DFT results

PBEsol predicts that Ga4AlP5 in R3m has a V/N of 20 Å³ per atom.
PBEsol+D3(BJ)-ATM+SOC gives Al4 As2 P1 Sb1 in R3m a V/N of 23 Å³ per atom.
RPBE predicts that As1 Co1 Zr1 in P-42m has a V/N of 18 Å³ per atom.
r²SCAN+rVV10 gives Al1 Ga2 Sb3 in P3m1 a V/N of 29 Å³ per atom.